An O atom (bonded to 1 In and 2 Ga; 3.30 Å from the defect) at an O vacancy holding two H (charge 0; as two H on metals; the missing O was bonded to 2 In and 2 Ga; nearest metals Ga at 1.8 Å, In at 2.1 Å, Ga at 2.4 Å, In at 2.5 Å and In at 3.6 Å) in amorphous InGaZnO4 (cooled at 270 K/ps) was studied in LAK on r2SCAN geometries (remark: such values missed their lab check; a learned potential made the glass), where its ¹⁷O quadrupolar coupling constant C_Q equals 5.55 MHz.